First-principles data

Compound, Space group, Case, Theory, Remark, Result
0.25 ML O(hcp)/Ru(0001)-(2×2), -, "B atom (bonded to 3 H, and to 3 Ru of the surface) of intact adsorbed BH3, at a coverage of 0.99/nm²", PBEsol ΔSCF on r²SCAN+rVV10 geometries, "not checked against measurements; at best metastable, as a reacted form is lower", "core-level B 1s binding-energy shift (relative to B bonded to 3 H in gaseous BH3, after adding the adsorbate-free surface's work function) -4.25 eV"
BN, F-43m, "C on B's site, charge -1, atom: B with 3 N at 1.54 Å and 1 C at 1.61 Å, 1.6 Å from the defect", PBEsol ΔSCF on r²SCAN geometries, "such values missed their lab check, which had only other elements", core-level B 1s binding-energy shift (relative to the perfect crystal) -1.39 eV
amorphous SiO2 with 4.1 F per nm², -, "B atom (in BCl2; bonded to 2 Cl, and to O of the surface) of reacted BCl3 (split into BCl2 (on O) and Cl (on Si)), coverage 0.69 per nm²", HSE06 ΔSCF on r²SCAN+rVV10 geometries, "not checked against measurements; one small patch, and a learned potential made the glass; the surface is metastable, as it has a lower form; other products may be lower", core-level B 1s binding-energy shift (relative to B bonded to 3 Cl in gaseous BCl3) -0.35 eV